DD-RSH-CAM gives a substitutional vanadium impurity at the Sr site in cubic strontium titanium trioxide (Pm-3m) a nearest-neighbour V–O distance, charge state +3 of 1.71 Å, a magnitude of the V displacement from its lattice site for defect charge +3 of 1.01 Å, a nearest-neighbour V–O distance, charge state +2 of 1.73 Å, a magnitude of the V displacement from its lattice site for defect charge +2 of 1.13 Å, a nearest-neighbour V–O distance, charge state +1 of 1.94 Å and a magnitude of the V displacement from its lattice site for defect charge +1 of 0.94 Å.